Simulation summary

Compound	Symmetry	System	lab value	Theory	Remark	Surface formation energy [J/m²]
c-ZrO2	-	(111) face	ZrO2 (amorphous): mean surface energy 0.7 J/m² (surface enthalpy, derived from experimental data)	r²SCAN	-	1.06
Ir4Fe	I4/m, #87	(121) face	-	r²SCAN	-	2.41
InAl2N3	Cmc21	(110) surface	-	r²SCAN	-	2.05
Cs3OBr	P63/mmc, #194	(21-30) face	-	r2SCAN+rVV10	perhaps lowered by a distortion	0.20
Bi3SbO7	P-1	(110) surface	-	r2SCAN+rVV10	may be polar	0.91
Nb2CuLaO7	P4/mmm, #123	(201) face	-	r²SCAN	may be polar	0.86
Bi4O7	P-1, #2	(110) face	-	r2SCAN+rVV10	-	0.64
GeSiTe3	P-31m, #162	(10-13) face	-	r2SCAN+rVV10	-	0.26
P4Se5	Pna21, #33	(401) face	-	r2SCAN+D4	perhaps lowered by a distortion	0.11
RhMnTi2	Fm-3m, #225	(110) face, spin-paired calculation	-	r²SCAN	-	2.70
BeCaSbH	P3m1, #156	(11-21) face	-	r²SCAN	may be polar	0.80
Ga2TaTi3N2	P3m1, #156	(10-12) face	-	r²SCAN	-	2.03
RaSbO2Cl	Cmcm	(010) surface	-	r2SCAN+rVV10	-	0.50
Cd3Se2S	Cc	(010) surface	-	r2SCAN+rVV10	-	0.52
cubic Laves phase Pt2Ca	-	(100) face	-	r²SCAN	-	1.38
cubic Laves phase W2Hf	-	(211) face	-	r²SCAN	-	3.36
zinc-blende Ge0.5Si0.5	-	(311) face	-	r²SCAN	may be polar	1.53
Ga3FeTc2	P4/mmm, #123	(111) face	-	r²SCAN	-	1.30
CdZnMnTe3	Imm2	(001) surface	-	r2SCAN+rVV10	may be polar	1.30
Sr3CoNbO7	Aea2	(100) surface	-	r²SCAN	-	0.95
La8Ge5Se	I-4, #82	(110) face	-	r²SCAN	-	0.88
InBi3Se6	R3m, #160	(11-20) face	-	r2SCAN+rVV10	-	0.58
MgAl2SiN4	Pmn21	(230) surface	-	r2SCAN+rVV10	-	2.43
CaB2C2	I4/mcm	(001) surface	-	r²SCAN	-	1.39
Ba4FeNbO8	Cmmm	(100) surface	-	r²SCAN	-	0.49
chalcopyrite GaLiTe2	-	(211) face	-	r²SCAN	-	0.42
Ta2MnFe3	P63/mmc	(10-12) surface	-	r²SCAN	-	2.85
Cu3V2Sb4	P63/mmc, #194	(11-20) face	-	r²SCAN	-	0.84
LiRb2AsO4	Cmc21, #36	(010) face	-	r²SCAN	-	0.21
Zr3Cr2Ga6	Pmmn	(100) surface	-	r²SCAN	-	1.68
CrV8	I4/mmm, #139	(101) face	-	r²SCAN	-	2.61
ilmenite-type TiZnO3	-	(10-14) face	-	r2SCAN+U+rVV10	-	1.14